[r²SCAN+SOC] In2Te (Cmcm), (100) facet, 6.5 Å thick: work function = 4.2 eV
[GGA-PBEsol] TcCoSr2O6 (I4/m), (100) facet, 10.9 Å thick (remark: not the ground state): work function = 4.6 eV
[GGA-PBEsol] ZnEr, (110) film, ca. 7 Å thick: work function = 3.3 eV
[r²SCAN] Co5Ir2 (R-3m), (11-20) facet, 3.9 Å thick: work function = 4.5 eV